DFT results

Compound, Case, Theory, Remark, Result
"Cl-adsorbed Rh(100) (θ = 10.5 Cl/nm², initially adsorbate-free surface)", 1.15 nm² cell, r2SCAN+rVV10, its electronic state is in doubt; r2SCAN+rVV10's magnetism here may be an artefact, "initial mean Bader charge of surface Rh later bonded to 2 added Cl -0.04 e; avg. Bader partial charge, surface Rh carrying 2 added Cl, after modification 0.26 e; avg. Rh-Rh back bond length, surface before modification, intact bonds, surface Rh with 2 added Cl 2.650 Å; average backbond length to Rh after the modification for surface Rh bound to 2 of the added Cl (intact backbonds only) 2.673 Å"
"amorphous Si2N2O surface carrying 1.7 NH2, 3.4 OH and 3.4 NH per nm², with 5.1 HF per nm² adsorbed", 1.18 nm² cell, r2SCAN+rVV10, "a rebuilt layer, which a real surface needn't reach; one patch of a glass that a learned potential made; the starting surface has a lower form", "initial mean Bader charge of surface Si later bonded to 1 added F 3.29 e; avg. Bader partial charge, surface Si carrying 1 added F, after modification 3.34 e; mean length of the intact back bonds to N, O before the modification (surface Si bonded to 1 F of the added atoms) 1.652 Å; mean length of the intact back bonds to N, O after the modification (surface Si bonded to 1 F of the added atoms) 1.643 Å"
"hydroxylated m-ZrO2 (001) surface, bridging OH density 7.5 nm⁻², following replacement of 7.5 OH nm⁻² by Cl", 1.07 nm² cell, r2SCAN+rVV10, -, "initial mean Bader charge of surface Zr later bonded to 2 added Cl 2.66 e; avg. Bader partial charge, surface Zr carrying 2 added Cl, after modification 2.60 e; mean Zr–O back-bond length before modification, for back bonds that stay intact, surface Zr bonded to 2 of the added Cl 2.172 Å; mean Zr–O back-bond length after modification, intact back bonds of surface Zr bonded to 2 added Cl 2.103 Å"
"hydroxylated tetragonal SrTiO3(001) surface with SrO termination in reconstructed form, carrying OH that bridge two Sr and lattice OH, after 5.0 OH per nm² were exchanged for F", 1.21 nm² cell, r2SCAN+rVV10, -, "initial mean Bader charge of surface Sr later bonded to 1 added F 1.63 e; avg. Bader partial charge, surface Sr carrying 1 added F, after modification 1.65 e; mean Sr–O back-bond length before modification, for back bonds that stay intact, surface Sr bonded to 1 of the added F 2.613 Å; mean Sr–O back-bond length after modification, intact back bonds of surface Sr bonded to 1 added F 2.636 Å"
MgO(111) surface after fluorination (13.1 F in bridging sites per nm²) and adsorption of 8.7 HF per nm², 0.92 nm² cell, r2SCAN+rVV10, "a rebuilt layer, which a real surface needn't reach", "Bader charge before modification (mean), lifted surface O bonded to 1 added H -1.73 e; average Bader charge after modification on lifted surface O bonded to 1 added H -1.42 e; ⟨d(O–Mg)⟩ before modification (unbroken back bonds, lifted surface O bound to 1 added H) 2.101 Å; average length of the remaining back bonds to Mg on the modified surface, for lifted surface O binding 1 added H 1.961 Å"
"GaN(10-10) with all top-layer Ga capped by one F and all top-layer N by one H, plus 8.1 adsorbed HF per nm²", 0.99 nm² cell, r2SCAN+rVV10, "a rebuilt layer, which a real surface needn't reach", "Bader charge before modification (mean), lifted surface Ga bonded to 3 added F 1.80 e; average Bader charge after modification on lifted surface Ga bonded to 3 added F 2.17 e"
"Si(111), with one H on each top Si atom, after adsorbing 3.5 H per nm²", 1.15 nm² cell, r2SCAN+rVV10, "a rebuilt layer, which a real surface needn't reach", "Bader charge before modification (mean), lifted surface Si bonded to 1 added H 0.67 e; average Bader charge after modification on lifted surface Si bonded to 1 added H 2.07 e"
"initially bare Ru(10-10), after adsorbing 13.1 S per nm²", 0.92 nm² cell, r2SCAN+rVV10, "a rebuilt layer, which a real surface needn't reach; r2SCAN+rVV10's magnetism here may be an artefact", "Bader charge before modification (mean), lifted surface Ru bonded to 4 added S -0.04 e; average Bader charge after modification on lifted surface Ru bonded to 4 added S 0.52 e; average length of the intact Ru–Ru back bonds before surface modification, for a lifted surface Ru that binds 4 added S 2.652 Å; average length of the intact Ru–Ru back bonds after surface modification, for a lifted surface Ru bonded to 4 added S 2.820 Å"